First-principles data

Ra3As2S8 (No. 14) by r²SCAN+rVV10 => density 4.93 g/cm³, energy above competing phases -40 meV/atom, cohesive energy 4.05 eV/atom